We ran r2SCAN+rVV10 on C26H28O2S4 in No. 2 and found that its elastic constant (C44) is 5.5 GPa, its elastic constant (C55) is 15.4 GPa, its elastic constant (C66) is 7.9 GPa, its elastic constant (C14) is -2.9 GPa, its elastic constant (C15) is -9.1 GPa and its elastic constant (C16) is 3.1 GPa. We ran r2SCAN+rVV10 on YSc6Te8 in No. 225 and found that its volume is 26.8 Å³/atom. When Cs2U2O5F2 in No. 12 is calculated with HSE06, the calculated least direct gap is 3.31 eV. We ran r2SCAN+U on Cs3K2PuF9 in No. 164 and found that its formation energy is -3.27 eV/atom. When C13H16N4O2 in No. 2 is calculated with r2SCAN+rVV10, the hole mass (at 9° from the normal to the ab plane) is 25 m_e and the hole mass (at 9° from b) is 33 m_e. When BaCa2AgF8 in No. 2 is calculated with r2SCAN shifted to the HSE06 gap, the refractive index at long wavelengths is 1.56, the electronic permittivity is 2.42, the refractive index at 589 nm is 1.58, the birefringence at long wavelengths is 0.118, the birefringence at 589 nm is 0.143 and the Abbe number is 30. We ran r2SCAN on Sc3Co2Si4 in No. 12 and found that its plasma frequency is 2.73 eV, its rms Fermi velocity is 2.86 ×10⁵ m/s, its resistivity times mean free path is 20.6 ×10⁻¹⁶ Ω m², its lowest plasma frequency is 1.94 eV, its highest plasma frequency is 3.21 eV and its resistivity times mean free path along best axis is 15.8 ×10⁻¹⁶ Ω m². We ran r2SCAN+rVV10 on CsKZn2Cl6 in No. 15 and found that its energy above hull is 33 meV/atom, its cohesive energy is 3.10 eV/atom and its density is 2.80 g/cm³. When Mn3Rh4Zn in No. 47 is calculated with r2SCAN (remark: metallic, and in good metals electrons carry most of the heat), the bulk over shear modulus is 2.18, the longitudinal sound speed is 5.51 km/s, the transverse sound speed is 2.94 km/s, the mean sound speed is 3.28 km/s, the Debye temperature is 408 K and the minimum lattice thermal conductivity is 1.1 W/(m K). We ran r2SCAN on Ba2Pd4Sn3As in No. 115 and found that its states at Fermi level with spin-orbit coupling is 0.49 per eV per atom. We ran r2SCAN on Sr2Ca2Zn in I4/mmm and found that its wavelength (dip in reflectance) is 460 nm and its reflectance (dip in reflectance) is 44 %. We ran r2SCAN+rVV10 shifted to the HSE06 gap on Tl2PbHfS4 in C2/c and found that its calculated onset above band gap is 1.05 eV, its onset of direct absorption at 10 per μm is 2.74 eV, its direct absorption at 589 nm is 0.00 per μm and its efficiency of an ideal solar cell 0.5 μm thick by direct absorption is 6.9 %.